DFT results

Compound & Space group & System & Theory & Remark & Result \\
\hline
Ti3Co & #71 & - & r²SCAN & - & volume 14.8 Å³/atom \\
Ca2Pd3Si & #166 & +2% (11-20) biaxial strain, out-of-plane dimension fixed & PBEsol & - & density of states within about 0.2 eV of the Fermi level 0.329 states/eV per atom; energy relative to the unstrained cell 10.93 meV/atom; mean in-plane stress, positive in tension 4.668 GPa \\
Ba2In3Sn & #8 & cell parameters taken from Sr2In3Sn & r²SCAN+SOC & - & density of states within about 0.2 eV of the Fermi level 0.384 states/eV per atom \\
InAl3P2SbAs & #38 & - & PBEsol & - & formation energy -0.28 eV/atom \\
Mg3Si2 & #127 & - & PBEsol & - & formation energy -0.08 eV/atom \\
Ti2Ru2CN & Imm2 & - & HSE12s+SOC & - & computed band gap 0.00 eV \\
V2WNb2 & #166 & - & vdW-DF-cx & - & density of states within about 0.2 eV of the Fermi level 1.286 states/eV per atom \\
Hf2RuRh & #225 & - & r²SCAN & - & Poisson's ratio (Hill average) 0.380; longitudinal speed of sound in a polycrystal 4.448 km/s; transverse speed of sound in a polycrystal 1.955 km/s; elastic Debye temperature 256.0 K \\
Nb3Mo3PtAl & R3 & - & PBEsol & - & bulk modulus 227 GPa \\
MgTi5 & #187 & at 10 GPa & PBEsol & without LO-TO splitting & highest zone-center phonon 318 cm-1 \\
chalcopyrite copper gallium telluride & - & uniaxial [001] strain of +1.5% & r²SCAN & without LO-TO splitting & highest zone-center phonon 205 cm-1 \\
Zr3C2Si & #194 & - & vdW-DF2 & - & formation energy -0.83 eV/atom \\
GaB2Sb3 & #156 & - & PET-OMAD-S (machine-learned potential) & - & bulk modulus 77 GPa \\
Zn2Cd3SSe4 & #44 & biaxial ε∥ = -0.75%, (001) plane & M06 & doubtful: the k-mesh, or the interpolation on it, may be too coarse & computed smallest direct gap 2.253 eV \\
InTe & Fm-3m & +4.5% shear strain between [001] and [110] & PBEsol+SOC & - & lowest optical phonon at the zone centre (negative if imaginary) 86.56 cm⁻¹ \\
Sc2TiAlN & #123 & - & r²SCAN & - & volume 15.9 Å³/atom \\
Ga4SiO8 & #12 & biaxial ε∥ = +3%, (001) plane & HSE06 & - & computed band gap 4.14 eV \\
lutetium tantalate (LuTaO4) & #88 & - & N12 & - & hole mass (harmonic mean over directions) 2.085 m_e \\
Pb2CdSSe2 & #44 & - & r²SCAN & without LO-TO splitting & highest zone-center phonon 190 cm-1 \\
Bi2Se2IBr & Pm & +1.6% uniaxial strain along [001] & LDA & - & computed smallest direct gap 1.150 eV \\
Zr2PdAl3 & #166 & +3% uniaxial deformation along [1-100], cell otherwise fixed & HSE06 & - & lowest optical phonon at the zone centre (negative if imaginary) 108.9 cm⁻¹ \\
Ti3Cu2 & #139 & - & PBEsol & - & density of states within about 0.2 eV of the Fermi level 1.065 states/eV per atom; shear modulus (Hill average) 57.45 GPa; Young's modulus (Hill average) 151.2 GPa; elastic constant C11 186.2 GPa; elastic constant C12 108.8 GPa; elastic constant C13 116.6 GPa \\
InGa4Al3Sb8 & R3m & - & PBEsol & without LO-TO splitting & highest zone-center phonon 322 cm-1 \\
Ag2SiTe3 & P21/c & - & SevenNet-0 (machine-learned potential) & - & formation energy -0.10 eV/atom \\
HfRu2TiO8 & #65 & - & r²SCAN & - & lowest optical phonon at the zone centre (negative if imaginary) 97.14 cm⁻¹ \\
AgCuIn2 & #38 & - & r²SCAN & - & formation energy 0.03 eV/atom \\
MgZn4S3Te2 & #44 & - & r²SCAN & - & hole mass (harmonic mean over directions) 0.607 m_e \\
CaOsO4 & #88 & - & SevenNet-0 (machine-learned potential) & - & lowest optical phonon at the zone centre (negative if imaginary) 89.90 cm⁻¹ \\
ordered MgCl1.5Br0.5 & #25 & - & PET-OMat-S+D3(BJ) (machine-learned potential) & without LO-TO splitting & highest zone-center phonon 395 cm-1 \\
Na2Pd3O4 & #71 & uniaxial [001] strain of +2% & PBEsol & - & volume 12.3 Å³/atom \\
TeSe3O8 & #40 & - & r²SCAN+D3(BJ) & - & longest distance from Se to its first shell of neighbours 1.810 Å \\
InAl2GaN2Sb2 & #6 & - & HISS & - & volume 19.2 Å³/atom \\